DFT results

r2SCAN meta-GGA run on CdTe [F-43m], under (111)[1-10] shear, all other stress components relaxed (remark: not checked against measurements) finished: engineering shear strain at the peak stress = 38.5 %
RPBE on rescaled r2SCAN geometries run on Al [Fm-3m], Mn–Mn solute pair (both atoms on Al lattice sites), 108-atom host supercell (remark: not checked against measurements; takes r2SCAN's k-mesh correction, which is too large for this functional; may not be converged with the k-mesh; only an order of magnitude, with no vibrational entropy) finished: log10 of the equilibrium pairing constant (the pairs' concentration over the product of the lone atoms', all per host atom, in dilute solution at 100 °C) = 2.3, log10 of the equilibrium pairing constant (the pairs' concentration over the product of the lone atoms', all per host atom, in dilute solution at 400 °C) = 1.8